Task: estimate the r²SCAN result for the Al_Sn defect in tetragonal SnIrRuTi (space group I4̄m2, no. 119) (1 out of 8).
Answer: density of states within about 0.4 eV of the Fermi energy 0.342 states/eV per atom